- ScGeO (P4/nmm), (100) surface, 9.2 Å film: r2SCAN specific surface energy 1.08 J m-2
- Ta2Nb2Mn (I4/mmm): PET-OMat-S (machine-learned potential) (remark: without LO-TO splitting) maximum zone-center phonon frequency (no LO-TO splitting) 245 cm^-1
- Ni4AuIn (F-43m), Zn incorporated on the Au sublattice, 1 in 4: rVV10 (remark: not the ground state; doubtful) N(E) within ~0.4 eV of EF 1.155 states/eV per atom
- SnPt3Se8 (P-3m1), As incorporated on the Se sublattice (site 1 of 4), 1 in 32: optB88-vdW N(E) within ~0.4 eV of EF 0.173 states/eV per atom
- AuBe5-type UNi5, Fe incorporated on the Ni sublattice (16-fold site), 1 in 20: PBEsol (remark: doubtful) length of lattice vector a 6.682 Å, average distance from the impurity site to the 16 nearest atoms 2.797 Å, ΔV_atom/V_atom 0.450 %
- MgV2Cl6 (C2/m), 2D sheet, 2 layers: LDA (remark: not the ground state) net spin moment 0.67 μB per atom
- RhP3 (Im-3): r²SCAN+SOC N(E) within ~0.4 eV of EF 0.121 states/eV per atom
- SnGe3 (R3m), neutral Ge-site vacancy (site 4 of 6), 32-atom cell: r2SCAN mean radial displacement of the defect's first coordination shell (positive outward) -0.122 Å, maximum host-atom displacement 0.427 Å
- half-Heusler ZrNiGe, (110) face, 6.2 Å film: HSE06 (remark: doubtful: it includes the strain energy of another functional's geometry) specific surface energy 2.33 J m-2
- Hf3Ti2C2N3 (Imm2): PBEsol Debye temperature (elastic) 627.4 K
- Ba2Bi2Se5 (P-3m1), As incorporated on the Se sublattice (next to 3 Bi), 1 in 20: SevenNet-0+D3(BJ) (machine-learned potential) energy of substitution 1.18 eV
- Mg3AuZn2 (P4/mmm), (110) surface, 7.0 Å film: r2SCAN calculated energy gap 0.00 eV